First-principles data

crystal & system & theory & remark & Sn effective coordination number & mean bond length at Sn sites [angstrom] & Zr effective coordination number & mean bond length at Zr sites [angstrom] & O effective coordination number & mean bond length at O sites [angstrom] \\
\hline
tin-doped ZrO$_2$, monoclinic P21/c polymorph, 12.5% cation-site doping & zero pressure, one Zr$_{28}$Sn$_4$O$_{64}$ SQS & r2SCAN+rVV10 & - & 6.5 & 2.114 & 6.7 & 2.140 & 3.4 & 2.139 \\
tin-doped ZrO$_2$, monoclinic P21/c polymorph, 37.5% cation-site doping & zero pressure, one Zr$_{20}$Sn$_{12}$O$_{64}$ SQS & r2SCAN+rVV10 & the monoclinic phase is strongly distorted & 5.9 & 2.071 & 6.0 & 2.113 & 3.0 & 2.101 \\